compound & space group & functional & result \\
\hline
Br4 I2 K2 Nb1 & C2/m, monoclinic & r2SCAN+rVV10 shifted to the HSE06 gap & refractive index at long wavelengths 2.08; electronic permittivity 4.32; refractive index at 589 nm 2.27; birefringence at long wavelengths 0.167; birefringence at 589 nm 0.333; onset of direct absorption at 1 per μm 1.64 eV \\
Al3 F12 K2 Li1 & R-3m, rhombohedral & r2SCAN shifted to the HSE06 gap & refractive index at long wavelengths 1.36; electronic permittivity 1.84; refractive index at 589 nm 1.36; birefringence at long wavelengths 0.004; birefringence at 589 nm 0.005; Abbe number 130 \\
Ca4BiTe2I & I4/mmm & r2SCAN shifted to the HSE06 gap with spin–orbit coupling & refractive index at long wavelengths 2.61; electronic permittivity 6.84; refractive index at 589 nm 2.94; birefringence at long wavelengths 0.019; birefringence at 589 nm 0.045; onset of direct absorption at 1 per μm 1.50 eV \\
Cd2 Cu1 F9 K3 & C2/m, monoclinic & r2SCAN shifted to the HSE06 gap & refractive index at long wavelengths 1.46; electronic permittivity 2.12; refractive index at 589 nm 1.47; birefringence at long wavelengths 0.009; birefringence at 589 nm 0.009; Abbe number 80 \\